Q: What does r2SCAN give for La5Pd2Sb [I4/mcm]?
A: The formation energy is -0.8 eV/atom.

Task: estimate the the study of a defect (r²SCAN+rVV10, against HSE06's band edges, with one trapped carrier's self-interaction removed) result for F on O's site in Ta2W2O11 [R-3m].
Answer: defect formation energy at mid-gap under the most favorable growth conditions -0.43 eV and defect formation energy at mid-gap on the lowest-energy site under the most favorable growth conditions -0.57 eV

Q: What does r²SCAN+rVV10 give for Zn$_{3}$Mg$_{6}$Sr [P2$_{1}$/m]?
A: The modulus of rigidity (G) is 24 GPa and the Young's modulus (Y) is 60 GPa.

Q: What does RPBE give for the (001) surface of Hf4NbN4 [I4/m] (remark: on (001), nearest to Hf)?
A: The RPBE activation energy for N$_{2}$ dissociation from the gas phase is 0.20 eV.